Simulation summary

RPBE ΔSCF on r2SCAN+rVV10 geometries gives a surface Mo atom (bonded to 2 O and 10 Mo, and to Cl of the adsorbate; 1.1 Å below the adsorbate-free surface's top heavy atom) beside reacted HCl (split into Cl (on Mo) and H (on Mo)) on Mo(110) with half a monolayer of O adsorbed at three-fold hollows in a (2×1) pattern (0.89 nm⁻² coverage) (remark: other products may be lower) a Mo 3d5/2 BE (vs. EF, one-point calibration to experiment) of 228.30 eV and a ΔBE(Mo 3d5/2) vs. the substrate peak of 0.40 eV.